Simulation summary

According to DFT-r2SCAN, Cu replacing Co at the Σ5 (310) symmetric tilt boundary about [001] in fluorite-structured CoSi2 (A = 0.89 nm² per solute) (remark: not checked against measurements) has a segregation energy at the most stable site, relative to a substitutional site in bulk CoSi2 (negative = favorable segregation) of -0.77 eV.